crystal & space group & case & theory & substitutional energy [eV] \\
\hline
monoclinic gallium(III) sulfide & Cc, no. 9 & Rh$_{Ga}$ defect (site 2 of 2), 1/12 substitution & PBEsol & 2.8 \\